reaction 1/3 Al(CH3)3(g) + 1/3 [CuCl]3(g) → Cu(s) + 1/3 AlCl3(g) + CH3(g) by RPBE//rev-vdW-DF2 (remark: this method missed its lab check, putting depositions too far uphill) -> electronic reaction energy 0.70 eV, reaction free energy with each gas at 1 bar (200 °C) 0.25 eV, reaction free energy with each gas at 1 bar (300 °C) 0.17 eV, reaction free energy with each gas at 1 bar (400 °C) 0.10 eV
clean Ta(110), ordered monolayer of the carboxylic acid C8H8O2 (R-COOH → RCOO* + ½ H2, R = benzyl) by rev-vdW-DF2 (remark: this kind of calculation missed its lab check; at one density or more, a carboxylate has bent over, and binds through its carbon too) -> packing density with the lowest energy per molecule (out of 3.72, 4.35 and 5.21) 3.72 molecules/nm²
N adatom on Mo(110) precovered with 4.5 N(CH3)2 per nm², cell cross-section 1.12 nm^2 by RPBE//rev-vdW-DF2 (remark: the same calculation in rev-vdW-DF2 missed its lab check on clean surfaces) -> formation energy (against NH3(g) and H2(g)) -0.45 eV, change in adsorption energy from the clean surface (positive if weaker) 0.14 eV
reaction Ru(hfac)2(CO)2* → Ru(hfac)2(CO)* + CO* on Ru(0001) precovered with 13.2 Al per nm², 1.59 nm² cell, hfac: hexafluoroacetylacetonate by rev-vdW-DF2 (remark: this method missed its lab check on clean surfaces' barriers; the surface itself rearranges; an adsorbed state may be short-lived; the search may have missed a lower arrangement of the layer) -> activation barrier from the adsorbed reactant 0.22 eV
gaseous MoCpBr2, name: dibromo(cyclopentadienyl)molybdenum by G0W0@ωB97X-D3(BJ)//ωB97X-D3(BJ) (remark: not checked against measurements) -> binding energy of occupied level 19 (counted from the highest, with levels of like energy grouped) 15.2 eV, binding energy of occupied level 20 (counted from the highest, with levels of like energy grouped) 18.8 eV, binding energy of occupied level 21 (counted from the highest, with levels of like energy grouped) 19.3 eV, binding energy of occupied level 22 (counted from the highest, with levels of like energy grouped) 22.7 eV, binding energy of occupied level 23 (counted from the highest, with levels of like energy grouped) 23.9 eV, binding energy of occupied level 24 (counted from the highest, with levels of like energy grouped) 28.3 eV
amorphous Ga-Zn oxide (Ga:Zn = 5:1), O atom (bonded to 3 Ga; 2.63 Å from the defect) at interstitial H (charge +1; as a hydroxyl; nearest metals Ga at 2.4 Å, Ga at 2.4 Å, Ga at 2.8 Å, Ga at 3.0 Å and Ga at 3.1 Å) by HSE06 on r2SCAN geometries (remark: such values missed their lab check; a learned potential made the glass) -> quadrupole coupling C_Q of ¹⁷O 2.62 MHz
aqueous-phase first transition state for Si-Ge bond cleavage of Si(OH)3-GeH3, a SiGe cluster model, by OH⁻ in the presence of N(CH3)4⁺, 3 further explicit waters, etchant at 1 mol/L, its parts already together, associative path; at this point: Si-O forms by ωB97M-V/SMD//B3LYP-D4 -> Si-Ge Wiberg bond order (bond to the leaving group) 0.86, intrinsic atomic orbital charge on the central Si 1.56 e, intrinsic atomic orbital charge on the leaving Ge 0.10 e, Si-O Wiberg bond order (forming bond) 0.19
Si, Mn_{i}-Ga_{Si}, overall spin moment 5 μB when the defect charge is +1, 4 μB when it is 0 by HISS (remark: this method missed its lab check) -> transition level above valence band (+1/0) 1.16 eV, transition level below conduction band (+1/0) 0.27 eV
trigonal SiO2 (P3_121, no. 152), cleavage along the (01-11) plane, α-quartz type, cleaved between atomic layers 0.94 Å apart, both surfaces O-terminated by PBEsol on rescaled r2SCAN geometries (remark: not checked against measurements; the indices depend on the axes' setting, which may be turned 180° about c from the usual one) -> rigid work of separation (both faces together, unrelaxed) 5.52 J/m², peak traction (in rigid separation, estimated at r2SCAN's peak opening) 42.2 GPa
baddeleyite-type HfO2, Nb_{Hf}-C_{O}, global-minimum configuration found for each charge state by DD-r2SCAN (remark: the supercell may bias an open shell's anisotropy; not checked against measurements) -> lowest principal value of the elastic dipole (positive if it expands the crystal) (charge +2, Fermi level at the valence band top) -3.8 eV, middle principal value of the elastic dipole (positive if it expands the crystal) (charge +2, Fermi level at the valence band top) 2.0 eV, highest principal value of the elastic dipole (positive if it expands the crystal) (charge +2, Fermi level at the valence band top) 5.5 eV
h-BN (P63/mmc), Mg on B's site next to Si on B's site, at the measured lattice, charge 0, atom: N with 1 B at 1.39 Å, 1 Si at 1.61 Å and 1 Mg at 1.97 Å, 1.6 Å from the defect by r²SCAN -> Bader charge of N (ground state) -2.23 e, change in the Bader charge of N (from the perfect crystal) -0.01 e
gas-phase dissociative electron attachment e⁻ + Co(EtCp)F → Co(EtCp)⁻ + F by B2GP-PLYP-D3(BJ)//ωB97X-D3(BJ) (remark: not checked against measurements) -> thermochemical threshold energy at 0 K 4.31 eV
SnF4(001) surface, reaction Sn(CF3COO)2* + F* + CF3COOH(g) → Sn(CF3COO)3* + HF(g) at a top Sn atom (originally bonded to 6 F), 1.65 nm^2 surface supercell by r2SCAN+rVV10 (remark: not checked against measurements; a state may be metastable) -> reaction energy of the ligand's uptake 0.20 eV
cubic Y2O3 (Ia-3), N on O's site next to a vacancy of O, charge 0, spin 1/2, about C1 symmetry, nucleus: Y with 5 O at 2.18 to 2.27 Å, 4.21 Å from the atom with the most spin by DD-PBE0 on HSE06 geometries -> net spin on the atom (in its Voronoi cell) 0.200 electrons
an extra Mo atom in amorphous TiSi2O6, charge +1, Fermi level at mid-gap, mean over cells' lowest sites by r2SCAN+rVV10 on r2SCAN geometries (remark: not checked against measurements; a learned potential made the glass) -> solution energy (against bulk Mo) 1.36 eV, solution energy (against a free Mo atom) -4.62 eV
alpha-Al2O3, Mg_{Al}-C_{Al}, charge +3, spin 3/2, about C1 symmetry, nucleus: Mg with 6 O at 1.94 to 2.11 Å, part of the defect, 3.57 Å from the atom with the most spin by PBEsol on HSE06 geometries (remark: the ground state is unsure; the isotropic part lacks core polarization) -> isotropic ²⁵Mg hyperfine coupling a -0.10 MHz, axial ²⁵Mg hyperfine coupling b (A∥ = a + 2b) -0.04 MHz
amorphous InGaZnO4 of low density (5.53 g/cm³), O atom (neighbours Zn at 1.87 Å (which has 4 O), In at 2.03 Å (4 O), In at 2.08 Å (5 O)), defect-free, quenched sample 6, 1 eV broadening, energy scale calibrated to ZnO's measured peak by LAK with a full core hole on r2SCAN geometries (remark: not checked against measurements; a learned potential made the glass) -> peak cross-section of the O K-edge absorption (1st of 5 peaks) 0.94 Mb, peak cross-section of the O K-edge absorption (2nd of 5 peaks) 0.74 Mb, peak cross-section of the O K-edge absorption (3rd of 5 peaks) 0.76 Mb, peak cross-section of the O K-edge absorption (4th of 5 peaks) 0.44 Mb, peak cross-section of the O K-edge absorption (5th of 5 peaks) 0.38 Mb
otherwise H-covered 3C-SiC(001)-2×1, reaction F* + H* → HF(g) (recombinative desorption) at the two atoms of one dimer (Si-F and Si-H), 1.52 nm² cell by RPBE//r2SCAN+rVV10 (remark: r2SCAN+rVV10 missed its lab check on barriers; no saddle was found) -> activation barrier 3.64 eV
AlN, Y_{Al}-Ge_{Al}, charge 0, spin 1/2, about C1 symmetry, nucleus: Al with 4 N at 1.83 to 1.91 Å, 3.19 Å from the atom with the most spin by HSE (remark: this charge is never the stable one) -> quadrupole coupling eQVzz/h of ²⁷Al 3.34 MHz, field-gradient asymmetry η 0.88, net spin on the atom (in its Voronoi cell) 0.009 electrons, net s spin on the atom (in its PAW sphere) 0.001 electrons, net p spin on the atom (in its PAW sphere) 0.002 electrons, net d spin on the atom (in its PAW sphere) 0.002 electrons
clean Al(111), surface Al atom (bonded to 9 Al, and to Si of the adsorbate; 0.2 Å above the adsorbate-free surface's top heavy atom) beside the adsorbed product of the step SiH3(NiPr2) → SiH3* + NiPr2*, at a coverage of 0.91/nm² by RPBE ΔSCF on r2SCAN+rVV10 geometries (remark: its lab check passed, but had no case like this; the product may have lower forms) -> core-level Al 2p3/2 binding energy (from the Fermi level, calibrated to one measured line) 72.55 eV, core-level Al 2p3/2 binding-energy shift (relative to the substrate's own line) -0.09 eV
Sc- and P-codoped o-Hf0.5Zr0.5O2 (Pca2₁), Sc at 3.12% and P at 3.12% of the cation sublattice, cell relaxed to zero stress, single Hf15Zr15ScPO64 SQS, all units switched together via the tetragonal structure by HSE06 on r2SCAN+rVV10 geometries (remark: the tetragonal structure is distorted) -> calculated band gap (at the transition state) 5.40 eV
triclinic Ge4Se3S (P-1, no. 2), O_{i}, alloy with an ordered atomic arrangement by DD-RSH-CAM (remark: a further charge may be stable; a lower state may be missing; this method missed its lab check) -> highest stable charge 0.00 e, lowest stable charge -2 e
the reaction SiF2N(CH3)2* → N(CH3)2* + SiF2* on Ni/Si-terminated NiSi(010) (axes b < a < c) by harmonic transition-state theory on r2SCAN+rVV10//rev-vdW-DF2 (remark: the same calculation in rev-vdW-DF2 missed its lab check on barriers) -> log10 of the forward rate constant in s⁻¹ (200 °C) 6.6, log10 of the forward rate constant in s⁻¹ (300 °C) 7.7, log10 of the forward rate constant in s⁻¹ (400 °C) 8.5, log10 of the backward rate constant in s⁻¹ (300 °C, per site at unit coverages) 7.4
gas-phase dissociative ionization e⁻ + Se(NMe2) → Se + NMe2⁺ (rearranged) + 2 e⁻ by r2SCAN-D4//ωB97X-D3(BJ) (remark: not checked against measurements) -> thermochemical threshold energy at 0 K 8.45 eV
a-GaZnO (Ga:Zn = 1:2), O atom (bonded to 1 Ga and 2 Zn; to 2 Ga and 2 Zn without the defect; 3.95 Å from the defect) at interstitial H (charge +1; as a hydroxyl; nearest metals Zn at 2.4 Å, Zn at 2.5 Å, Zn at 2.6 Å, Zn at 3.2 Å and Zn at 3.2 Å) by r²SCAN (remark: not checked against measurements; a learned potential made the glass; without the cell's charged background, about 0.2 eV higher per unit of positive charge; with the core hole its sign may differ) -> initial-state O 1s binding-energy shift (relative to its element's mean in the defect-free film) -0.10 eV, initial-state O 1s binding-energy shift (relative to the same atom without the defect) -0.05 eV
GaN, Li_{i}-B_{Ga}, charge +1, Cs symmetry, local vibrational mode: the 9th highest of 9, in a phonon gap by r²SCAN (remark: its lab check passed, but had no case like this) -> harmonic wavenumber 376 cm-1, harmonic wavenumber (⁶Li in place of ⁷Li at the defect's Li) 379 cm-1, harmonic wavenumber (¹⁰B in place of ¹¹B at the defect's B) 379 cm-1
distorted, bare (100) slab of cubic TaN, F atom (bonded to B) of intact adsorbed BF3, at a coverage of 0.65/nm² by r2SCAN on r2SCAN+rVV10 geometries (remark: the thin slab distorts; the surface is metastable, as it has a lower form) -> Bader charge of F (ground state) -0.84 e, Bader charge of F (with the core hole, counting its charge) -0.04 e, adsorbate's gain of Bader electrons with the core hole (which overstates the charge transfer) 0.27
GaAs, Mo_{i}, overall spin moment 1 μB when the defect charge is +1, 0 μB when it is 0 by HISS (remark: such values missed their lab check) -> relaxation energy (charge +1, from the geometry of charge 0) 0.18 eV, Huang Rhys factor (charge +1, from the geometry of charge 0) 12, effective phonon energy (charge +1, along the +1/0 configuration coordinate) 15 meV, relaxation energy (charge 0, from the geometry of charge +1) 0.17 eV, Huang Rhys factor (charge 0, from the geometry of charge +1) 10, effective phonon energy (charge 0, along the +1/0 configuration coordinate) 16 meV
cubic Al4Sb3As (P-43m, no. 215), S_{As}, ordered alloy, chemical potentials referenced to the elemental phases by r2SCAN+rVV10 with HSE06 band edges (remark: not checked against measurements) -> formation energy with Fermi level in mid gap -0.16 eV, most stable charge with Fermi level in mid gap 1 e
single Nb atom on freestanding GaSe monolayer with one Se vacancy in the top Se layer, relaxed adsorption geometry, approach from above, periodic sheet of 63 atoms by HSE06+rVV10 on r2SCAN+rVV10 geometries -> highest filled level relative to the vacuum (on the atom's side) -5.59 eV, lowest empty level relative to the vacuum (on the atom's side) -3.76 eV
P-4m2 phase of Si3Ge with bismuth substituted for 0.521% of its silicon atoms (1.9×10²⁰ dopants per cm³), ordered alloy, periodic neutral dopants, 2Si+2Ge neighbor site, undoped r2SCAN lattice parameters, site sym. mm2, w/o SOC by TASK on r2SCAN geometries (remark: not checked against measurements; another form is close in energy, and other methods may prefer it) -> number of free electrons per dopant 1
amorphous In-Ga-Zn-O (In:Ga:Zn = 10:1:1), Zn atom (bonded to 4 O at 1.90 to 2.01 Å), pristine, quenched model 6 by r2SCAN with semicore states (remark: such values missed their lab check; a learned potential made the glass) -> quadrupole coupling C_Q of ⁶⁷Zn -17.6 MHz